Simulation summary

OH-terminated amorphous Al₂O₃ (7.2 OH nm⁻²), surface O atom (bonded to 3 Al; accepting an H bond from O; 2.9 Å below the adsorbate-free surface's top heavy atom) beside intact adsorbed thiophene, coverage = 0.90/nm2
functional: PBEsol ΔSCF on r2SCAN+rVV10 geometries
remark: its lab check passed, but had no case like this; one small patch, and a learned potential made the glass; the surface is metastable, as it has a lower form; a bond of the surface opens
O 1s XPS peak position on a binding-energy scale zeroed at the adsorbate-free surface's vacuum level and calibrated with one measured line: 535.96 eV
XPS chemical shift of O 1s from the substrate component: -0.08 eV